KBiO2 (space group C2/c); r²SCAN; crystal density: 6.09 g/cm³; energy relative to competing phases: -42 meV per atom; cohesive energy E_c: 3.68 eV atom⁻¹
monoclinic RuNdBa₂O₆(100) slab (space group C2/m); r²SCAN; surface energy γ: 1.02 J/m2
tetragonal Bi₂Fe (space group I4/mcm); r²SCAN; crystal density: 11.04 g/cm³; energy relative to competing phases: 361 meV per atom; cohesive energy E_c: 2.71 eV atom⁻¹; electronic density of states at the Fermi level N(E_F): 0.66 per eV per atom
layered antiperovskite Li₇O₂Br₃; r²SCAN; shear modulus: 28 GPa; elastic modulus (E): 68 GPa
monoclinic Ta₂ZrC₂ (space group C2/c); r²SCAN; mean atomic volume: 13.7 Å3/atom
tetragonal V₄O₅ (space group I4/m); r²SCAN+U; K_0: 185 GPa
AgZn2AlS4 (space group I-42m), (110) surface; r²SCAN; surface energy γ: 0.55 J/m2
rhombohedral Ti₂MnMgO₆ (space group R3); r²SCAN+U; mean atomic volume: 10.6 Å3/atom
trigonal MnNaIO₆ (space group P312), reaction: release_O2; the RPA on a reaction (on r²SCAN's orbitals); energy required to liberate one O₂ molecule at the RPA level: -0.07 eV per molecule
Ti3Be2Si3 (space group Cmcm), (114) surface; r²SCAN; surface energy γ: 2.02 J/m2
cubic Ir₇Mn (space group Fm3̄m); r²SCAN; crystal density: 20.61 g/cm³; cohesive energy E_c: 6.78 eV atom⁻¹
Cs4InI5 (space group P4), (211) surface; r²SCAN+rVV10; surface energy γ: 0.22 J/m2